| crystal | system | theory | remark | result |
|---|---|---|---|---|
| (10-10) surface of AlN with one NH2 group bound to each outermost aluminum atom and one hydrogen atom to each outermost nitrogen atom | surface N atom (bonded to H and Al, and to Al of the adsorbate; accepting an H bond from N; 0.2 Å below the adsorbate-free surface's top heavy atom) beside the adsorbed product of the step N-H* + N-AlEt2* → (N)2AlEt* + C2H6 (earlier: AlEt3 monomer binds at N-H and loses Et as C2H6), at a coverage of 1.08/nm² | r2SCAN ΔSCF on r2SCAN+rVV10 geometries | its lab check passed, but had no case like this; the product may have lower forms | N 1s binding energy (referenced to the vacuum level of the adsorbate-free surface, calibrated to one measured line) 400.73 eV; XPS chemical shift of N 1s from the substrate component -0.13 eV; N 1s core-level shift excluding final-state screening, relative to the same line of the substrate -0.52 eV; final-state contribution to the N 1s core-level shift relative to the substrate peak 0.39 eV |
| substrate-free alpha-Al2O3 film (R-3c corundum) with (10-10) orientation and 9 layers of cations | clean slab, indexed to a 4.8 × 4.8 × 13.0 Å bulk cell | r2SCAN+rVV10 | not checked against measurements | average bond length d_avg of surface O coordinated to 2 metal atoms 1.76 angstrom; average Bader charge on surface O atoms bonded to 2 cations -1.63 e; average bond length d_avg of surface O coordinated to 3 metal atoms 1.88 angstrom; average Bader charge on surface O atoms bonded to 3 cations -1.66 e |
| pristine Mo(110) | surface Mo atom (bonded to 10 Mo, and to C of the adsorbate; level with the adsorbate-free surface's top heavy atom; one of 2 alike) beside intact adsorbed pyridine, at a coverage of 0.89/nm² | r2SCAN ΔSCF on r2SCAN+rVV10 geometries | its lab check passed, but had no case like this | Mo 3d5/2 core-electron binding energy (CEBE) from EF on a scale anchored to one measured line 227.68 eV; XPS chemical shift of Mo 3d5/2 from the substrate component -0.22 eV; Mo 3d5/2 core-level shift excluding final-state screening, relative to the same line of the substrate -0.11 eV; final-state contribution to the Mo 3d5/2 core-level shift relative to the substrate peak -0.11 eV |
| hcp Ru Σ7 (21-30)[0001] symmetric tilt GB with S at the boundary | substitutional at Ru site, 3.28 solute atoms/nm² | LAK + Landauer transport | the same calculation in r2SCAN missed its lab check on pure metals' clean boundaries; the solute changed the boundary's structure; may not be converged | excess specific resistance relative to the clean boundary 0.228 fΩ m²; area-normalized resistance 0.807 fΩ m²; 1 − T̄ (T̄ = mean electron transmission probability) 54.2 %; Landauer–Büttiker conductance per unit area 0.6716 ×10¹⁵ S/m² |
| Si(111) with one H bonded to every outermost Si atom | etch step (*Si)Si(OH)3 + H2O(g) → *SiH + Si(OH)4(g) (H2O breaking the last Si-Si back bond), in-plane supercell area: 1.15 nm2 | transition-state theory on RPBE//r2SCAN+rVV10 | r2SCAN+rVV10 missed its lab check on barriers; the reference surface relaxed to a lower form | log10 of the rate per vacant site in s⁻¹ for barrier crossing from the gas phase, 1 Torr and 25 °C -20.0; log10 of the rate per vacant site in s⁻¹ for barrier crossing from the gas phase, 1 Torr and 250 °C -10.6; log10 of the rate per vacant site in s⁻¹ for barrier crossing from the gas phase, 1 Torr and 600 °C -5.5; log10 k_ads→TS (s⁻¹) at 25 °C, adsorbed state as reactant -11.4 |
| F-doped silicon oxide (SiOF) with 7 at.% F (amorphous Si36F8O68 model) | reaction Si-F + H2 → Si-H + HF of one molecule with one Si-F bond, one 1.58 Å bond taken as typical, bond lengths at the attacked Si: 1.58 Å to F and 1.61, 1.61, 1.61 Å to O, outgoing F attached to 1 Si | r2SCAN+rVV10 | this method missed its lab check on reaction energies; the glass is a bond-switching model | reaction energy ΔE (from the isolated molecule and bare glass, byproduct released as gas, negative if favorable) 1.46 eV |
| Cp–SiI2 bond scission in adsorbed cyclo[CH(SiI2)CHCHCHCH] on Ni-terminated δ-Ni2Si(100) (both fragments adsorbed, axes b < a < c) | - | RPBE//rev-vdW-DF2 | not checked against measurements; a bond is so stretched that an adsorbate may be little more than its pieces | reaction energy E_rxn, non-interacting separate adsorbates 0.10 eV |
| wurtzite AlN with 25% Sc on the cation sublattice, the Sc atoms filling neighboring basal planes in turn | fully relaxed Al36Sc12N48 supercell | LDA | - | lattice parameter a 3.173 angstrom; unit-cell dimension along the c axis 5.078 angstrom |